Calculated properties

r2SCAN on HSE06 geometries gives an iridium interstitial defect in monoclinic hafnia (charge +2, spin 1/2, about Ci symmetry, nucleus: O with 3 Hf at 2.04 to 2.12 Å, 4.99 Å from the atom with the most spin, mean of 2 alike) (remark: in a test radical the isotropic part was over 25% off the all-electron value) an isotropic ¹⁷O HFCC of -1.68 MHz and a ¹⁷O dipolar hyperfine coupling T (A∥ = a_iso + 2T) of -0.89 MHz.